First-principles data

PET-MAD-S 1.6 (machine-learned potential) predicts that tetragonal Si5C (No. 119) (uniaxially strained by +2% along [001]) has an average volume per atom of 16.5 Å^3/atom.
PBE gives Nd2Os5Co12 (R-3m) a unit cell dimension a of 8.564 Å and a c of 12.66 Å.